Simulation summary

hybrid DFT (HSE06) gives orthorhombic Mg<sub>3</sub>ZnSe<sub>4</sub> (space group Amm2) a calculated smallest direct gap of 3.049 eV and a hole mass (harmonic mean over directions) of 0.448 m_e.
MVS gives trigonal HgZn<sub>5</sub>S<sub>5</sub>Se (space group P3m1) a hole mass (harmonic mean over directions) of 0.581 m_e.
Stillinger-Weber (force field) predicts that HgZn3S4 (space group Cm) (remark: without LO-TO splitting) has a highest zone-center phonon frequency of 462 cm-1.
PET-MAD-S 1.6 (machine-learned potential) predicts that rhombohedral lithium indium telluride (LiInTe<sub>2</sub>) (space group R-3m) has a lowest optical phonon at the zone centre (negative if imaginary) of 52.83 cm⁻¹.
DFT (PBEsol) gives cubic Rh<sub>7</sub>Ga (space group Fm-3m) (+2.4% uniaxial strain along [001]) a volume of 13.6 Å³/atom.
hybrid DFT (HSE06) gives monoclinic RbTlCuAuI<sub>4</sub> (space group C2) (+1% uniaxial strain along [100]) a volume of 42.8 Å³/atom.
r2SCAN+D3(BJ) gives hexagonal Te<sub>2</sub>Se (space group P6<sub>3</sub>mc) (+1% uniaxial strain along [1-100]) a volume of 30.5 Å³/atom.
r2SCAN+SOC predicts that Ag2Ga2SeSTe2 (space group C2) has a hole mass (harmonic mean over directions) of 0.232 m_e and an energy of mixing from AgGaSeTe and AgGaSTe in the I212121 structure of -0.643 meV/atom.
DFT (PBEsol) gives triclinic bismuth antimonate (BiSbO<sub>4</sub>) (space group P1) a formation energy of -1.24 eV/atom.
hybrid DFT (HSE06) predicts that monoclinic Mg<sub>2</sub>Mn<sub>2</sub>S<sub>3</sub>Te (space group Pm) has a volume of 22.0 Å³/atom.
r2SCAN+D3(BJ) gives triclinic TiBrCl<sub>2</sub> (space group P1) a net magnetic moment of 0.25 μB/atom.
r2SCAN+SOC gives tetragonal RuPb<sub>2</sub> (space group I4/mcm) a formation energy of 0.25 eV/atom.
PET-OMat-S (machine-learned potential) gives Ba2SrRuO6 (space group I4/m) (-1.5% biaxial strain in the (001) plane) (remark: not the ground state) a volume of 15.7 Å³/atom.
DFT (LDA) predicts that orthorhombic Li<sub>5</sub>AgCu<sub>4</sub> (space group Cmmm) has a density of states within about 0.2 eV of the Fermi level of 0.302 states/eV per atom.
mBEEF predicts that tetragonal LuScAs<sub>2</sub>O<sub>8</sub> (space group I-4) has a mean electron effective mass of 1.10 m_e.
MACE-MPA-0 (machine-learned potential) gives YCd2SbO6 (space group R3) a lowest optical phonon at the zone centre (negative if imaginary) of 80.29 cm⁻¹.